AuHf4C2As in P-6m2, #187 by PET-OMat-S (machine-learned potential) => lowest ω_opt(Γ) (< 0 if imaginary) 57.31 1/cm
BiLuSr2O6 in C2/m, #12 by MACE-MPA-0 (machine-learned potential) => lowest ω_opt(Γ) (< 0 if imaginary) 67.33 1/cm
ScTi4In5 in P4/mmm by PET-OMat-S (machine-learned potential) => lowest ω_opt(Γ) (< 0 if imaginary) 48.02 1/cm
In3RhCa4 in Pmm2, #25 by SevenNet-l3i5 (machine-learned potential) => lowest ω_opt(Γ) (< 0 if imaginary) 33.59 1/cm
ordered Ti0.8Zr0.2Fe in P4/mmm, #123 by LDA => lowest ω_opt(Γ) (< 0 if imaginary) 63.89 1/cm
SnU in P6_3/mmc, #194 by MACE-MPA-0 (machine-learned potential) => lowest ω_opt(Γ) (< 0 if imaginary) 92.54 1/cm
CaB2GeO6 in R-3, #148 by PBEsol => lowest ω_opt(Γ) (< 0 if imaginary) 182.3 1/cm, relative permittivity εr (electronic contribution, averaged over directions) 3.342, directionally averaged long-wavelength refractive index 1.828, ne − no -0.139
W2CoNi2Si4 in P3m1 by PET-OMat-S (machine-learned potential) => lowest ω_opt(Γ) (< 0 if imaginary) 95.38 1/cm
diplatinum silicide in Fm-3m, #225 by r2SCAN => lowest ω_opt(Γ) (< 0 if imaginary) 162.3 1/cm
ReFe2Si3 in Cmmm by PBEsol => lowest ω_opt(Γ) (< 0 if imaginary) 116.8 1/cm
RuCuCo2Al4 in I4/mmm by PBEsol => lowest ω_opt(Γ) (< 0 if imaginary) 148.1 1/cm
Cu6MnCr in P4/mmm, #123 by PET-OMat-S (machine-learned potential) (remark: not the ground state) => lowest ω_opt(Γ) (< 0 if imaginary) 115.5 1/cm
magnesium scandium selenide in I-4, #82 by optPBE-vdW => lowest ω_opt(Γ) (< 0 if imaginary) 65.27 1/cm
Pd3BaGe in Imma, #74 by PET-OMat-S (machine-learned potential) => lowest ω_opt(Γ) (< 0 if imaginary) 54.67 1/cm
AlAg2Ti in P4/mmm, #123, at the lattice parameters of TiCu2Al by HSE06 => lowest ω_opt(Γ) (< 0 if imaginary) 130.1 1/cm
Ni7Ir in Fm-3m, #225 by MACE-MPA-0 (machine-learned potential) => lowest ω_opt(Γ) (< 0 if imaginary) 103.3 1/cm